Calculated properties

Compound; Symmetry; System; Theory; Remark; Result
YAgS2(110) slab; C2/m; t_film = 11.5 Å; HISS+SOC; -; theoretical band gap 3.70 eV
NiAl2O4; I4_1/amd; vanadium substitutional on Al, substituted fraction x = 1/8; DFT-r2SCAN; doubtful: the cell isn't fully relaxed; substitution energy 0.80 eV
TiNi8(110) slab; I4/mmm; t_film = 15.8 Å; DFT-r2SCAN; -; surface energy 2.50 J/m2
HfTiP; P31m; Mn_Hf, substituted fraction x = 1/9; SevenNet-0 (machine-learned potential); -; substitution energy 1.71 eV
GdPdIn(10-10) slab; P-62m; t_film = 13.1 Å; DFT-PBEsol; -; surface energy 1.38 J/m2
Ba3FeSb2O6; P-3m1; -; DFT-r2SCAN; not the ground state; volume 17.1 Å³/atom
ordered Rb0.5Cs0.5Au2As; F222; -; PET-OMAD-S (machine-learned potential); doubtful: it relaxed to a cell whose proportions differ from the given one's by over 8%; volume 32.0 Å³/atom
RuRh2Pd; R-3m; -; r²SCAN-L; -; "density of states within about 0.2 eV of the Fermi level 1.048 states/eV per atom; mean Fermi velocity 4.907 10⁵ m/s"
Sc5GeS5; C2/m; (010) surface, 7.8 Å film; DFT (LDA); -; work function 4.06 eV
Ge5Si2C; Pm; F_i^×, 32-atom supercell, referenced to the pure elements; DFT-PBEsol; -; formation energy -1.96 eV
TiVGe(001) slab; I4/mmm; t_film = 13.8 Å; DFT-r2SCAN; -; "mean distance to the nearest neighbour 2.559 Å; distance between the film's outermost nuclei 11.24 Å; shortest distance between two atoms 2.541 Å"
MgYNi2Ga2(11-20) slab; P-3m1; t_film = 8.3 Å; DFT-r2SCAN; -; "mean distance to the nearest neighbour 2.511 Å; distance between the film's outermost nuclei 6.506 Å; shortest distance between two atoms 2.335 Å"